First-principles data

- Ir1 Ni1 Si1 (110) (F-43m), 11.5 Å thin film: hybrid DFT (HSE06) (remark: doubtful: it includes the strain energy of another functional's geometry) E_surf 2.21 J/m^2
- CuAgZnSnS4 (I-4): ωB97X atomic volume 21.9 A^3/atom
- Gd1 Sn2 Zn1 (101) (P4/nmm), 11.9 Å thin film: hybrid DFT (HSE06) electron work function 4.44 eV
- Ca1 La2 O2 (101) (I4/mmm), 12.0 Å thin film: MACE-MPA-0 (machine-learned potential) E_surf 0.49 J/m^2
- Ba3Pd2Zn4 (C2/m), Mg substituting for Zn (next to 1 Pd and 2 Zn), 1 in 12: r2SCAN+rVV10 density of electronic states g(E) within roughly 0.4 eV on either side of the Fermi level 0.618 states/eV per atom
- Cs1 La2 O4 Rb1 (11-20) (P-6m2), 3.7 Å thin film: hybrid DFT (HSE06) average distance from each atom to its closest neighbor 2.347 Å, distance between the top and bottom atomic planes of the slab 2.721 Å, smallest interatomic separation 2.200 Å
- As1 Ba1 Sb1 (P21/m): hybrid DFT (HSE06) calculated VBM–CBM gap 0.00 eV
- YZrAs (P4/nmm): DFT-PBEsol density of electronic states g(E) within roughly 0.2 eV on either side of the Fermi level 0.938 states/eV per atom, arithmetic mean of the Voigt and Reuss shear moduli 53.21 GPa, Young's modulus (Voigt–Reuss–Hill average) 135.7 GPa, C11 141.2 GPa, C12 91.39 GPa, C13 61.29 GPa